Simulation summary

PBEsol on r²SCAN geometries run on NiSi2 (space group Fm-3m), Sn migration by the vacancy mechanism, on Si's site, paired with a vacancy of Si, rich limits set by the pure elements or spontaneous vacancies, ignoring other compounds (remark: the same calculation in r2SCAN missed its lab check; an upper bound; diffusion in real samples may be far faster) finished: activation energy of diffusion with equilibrium vacancies, Ni-rich = 0.91 eV, activation energy of diffusion with equilibrium vacancies, Si-rich = 1.58 eV
PBEsol on HSE06 geometries run on α-Al₂O₃ (space group No. 167), Hf replacing Al complexed with a H interstitial defect, charge -1, spin 1/2, about C1 symmetry, nucleus: Al with 6 O at 1.83 to 1.98 Å, 3.66 Å from the atom with the most spin (remark: the isotropic part lacks core polarization) finished: ²⁷Al isotropic hyperfine coupling constant = 46.2 MHz, ²⁷Al dipolar hyperfine coupling b (A_∥ = a_iso + 2b) = 0.72 MHz
r²SCAN on HSE06 geometries run on m-ZrO₂, Se replacing O, charge +3, spin 1/2, on the O site with 3 Zr at a mean 2.09 Å, about C1 symmetry, nucleus: Zr with 6 O at 2.03 to 2.33 Å and 1 Se at 2.98 Å, 2.98 Å from the atom with the most spin (remark: this charge is never the stable one; the isotropic part lacks core polarization; in a test radical the isotropic part was over 25% off the all-electron value) finished: axial hyperfine parameter b of ⁹¹Zr (defined by A∥ = a + 2b) = -5.55 MHz
HSE06 run on O vacancy near the Al₂O₃/In-terminated InAs(001) interface, 3.2 Å into the amorphous Al2O3 from interface 2, the lower cation-terminated (001) face of InAs against Al2O3, at a site bonded to 3 Al (remark: one site in one model; shallow levels aren't counted; includes a wider rearrangement of the stack; a nearby site is lower; a lower state of another sort isn't counted; a lower structure may be missing) finished: charge state stable throughout the band gap of InAs = 2 e
HSE06 run on hexagonal GaN, Al replacing Ga complexed with F replacing N, charge +1, spin 1/2, about Cs symmetry, nucleus: Ga with 3 N at 1.89 to 1.91 Å, 3.4 Å from the atom with the most spin, mean of 2 alike (remark: this charge is never the stable one; the isotropic part lacks core polarization) finished: A_iso(⁶⁹Ga) = 104 MHz, b(⁶⁹Ga) (axial hf term, A∥ = a + 2b) = 14.1 MHz
r2SCAN run on rhombohedral LaAlO3 (space group R-3c), Sc on Al's site, charge 0, atom: O with 1 Al at 1.84 Å, 1 Sc at 2.03 Å and 4 La at 2.49 to 2.97 Å, 2.0 Å from the defect finished: O Bader charge q (ground state) = -1.47 e, Δq_Bader(O) relative to the pristine bulk = 0.08 e
PBEsol ΔSCF on r²SCAN+rVV10 geometries run on silanol-terminated SiO₂ (α-cristobalite, (101) face) with 4.9 single ≡Si–OH sites per nm², Se atom (in C3H9ClSbSeSi; bonded to Si and Sb; accepting an H bond from O) of the adsorbed product of the step O-SbCl2* + Se(SiMe3)2 → O-SbCl(Se(SiMe3))* + SiMe3Cl (earlier: SbCl3 binds at O-H and loses Cl as HCl), θ = 0.61 nm⁻² (remark: not checked against measurements; the product may have lower forms; less sure, as electrons probably drifted into a level that the hole pulls down) finished: core-level Se 3d5/2 binding-energy shift (relative to Se bonded to 2 Si in gaseous Se(SiMe3)2) = 0.03 eV
PBEsol run on TaC (space group No. 225), under uniaxial tension along [110], all other stress components relaxed (remark: past the first instability in r2SCAN) finished: true tensile stress σ at ε = 40% = 65.1 GPa, true tensile stress σ at ε = 42.5% = 64.3 GPa
r²SCAN+rVV10//rev-vdW-DF2 run on the reaction AlCl4* → AlCl3* + Cl* on Al/Cu-terminated η2-CuAl(001) (axes b < c < a) (remark: this method puts whole depositions too far uphill) finished: surface reaction energy ΔE, each adsorbate in its own cell = -0.34 eV
RPBE//r²SCAN+rVV10 run on F/W(100) with 10.0 F atoms nm⁻² adsorbed on the originally clean surface, reaction F(g) → F(surface), 0.80 nm² supercell (remark: r2SCAN+rVV10 missed its lab check; r2SCAN+rVV10's magnetism here may be an artefact) finished: coverage-averaged reaction energy, 0 → this coverage = -5.25 eV
harmonic transition-state theory on RPBE//rev-vdW-DF2 run on loss of the cyclic CCH₂CH₂CHCHCH₂CH₂CH ligand from adsorbed Ir(cyclo-CCH₂CH₂CHCHCH₂CH₂CH) to the Ir(100) surface, leaving Ir* (remark: a much lower path may exist; an earlier saddle may be higher; further bonds break past the saddle) finished: log10(k_f/s⁻¹) at 200 °C = -3.3, log10(k_f/s⁻¹) at 300 °C = -0.5, log10(k_f/s⁻¹) at 400 °C = 1.6, log10(k_rev/s⁻¹) at 300 °C, per site at unit coverages = 5.8
rev-vdW-DF2 run on OH/NH-terminated β-Si₃N₄(0001) (6.0 OH nm⁻², 6.0 NH nm⁻²), band of the antisymmetric Hf-Cl stretch of Cl bonded to Hf (2 modes per cell) at the reacting site after the step O-H* + HfCl4 → O-HfCl3* + HCl, 1.5 nm² surface cell (remark: such values missed their lab check in r2SCAN+rVV10; the product may have lower forms; less sure, as it couples to atoms that were held) finished: intensity-weighted ⟨ν̃_harm⟩ = 386 cm-1
HSE06 on r²SCAN+rVV10 geometries run on antipolar orthorhombic (Pbca) HfO2 with La on 12.5% of the cation sites and compensating vacancies on 3.12% of the O sites, clamped to the polar phase's (001) plane at +2% biaxial strain, in its own lowest orientation, one quasi-random Hf28La4O62 cell (remark: not checked against measurements; the polar phase is strongly distorted) finished: relative energy with respect to the ferroelectric Pca2_1 film = -0.5 meV per formula unit
r2SCAN run on a-InGaZnO (In:Ga:Zn = 2:1:1), O atom (bonded to 2 In, 1 Ga and 1 Zn; 2.74 Å from the defect) at interstitial H (charge -1; as a hydroxyl; nearest metals Ga at 2.2 Å, Zn at 2.3 Å, In at 2.4 Å, In at 3.0 Å and In at 3.0 Å) (remark: not checked against measurements; a learned potential made the glass; it may ionize in a larger cell; metals trap two of the electrons, and in HSE06 such forms are almost never as stable as charge +1; without the cell's charged background, about 0.2 eV higher per unit of positive charge; with the core hole its sign may differ) finished: initial-state ΔBE(O 1s) vs. the O mean in the defect-free film = -0.32 eV, initial-state O 1s core-level shift (CLS) from the same atom's binding energy in the pristine structure = -0.14 eV
r2SCAN run on Ag (space group No. 225), vacancy-mediated W diffusion, occupying the Ag lattice site, associated with a missing Ag atom (remark: this method missed its lab check on differences between solutes) finished: Q with thermal equilibrium vacancies = 1.91 eV, Q at fixed vacancy concentration = 1.07 eV
HSE06 on r²SCAN geometries run on amorphous In-Ga-Zn oxide (In:Ga:Zn = 3:1:1), In atom (bonded to 4 O and 1 H; to 5 O without the defect; 1.83 Å from the defect) at an O vacancy holding two H (charge 0; as two H on metals; the missing O was bonded to 4 In; nearest metals In at 2.1 Å, In at 2.2 Å, In at 2.4 Å, In at 2.6 Å and In at 3.8 Å) (remark: such values missed their lab check, which had only other elements; a learned potential made the glass; the structure isn't a minimum in HSE06) finished: ¹¹⁵In nuclear quadrupole coupling constant (C_Q) = 255 MHz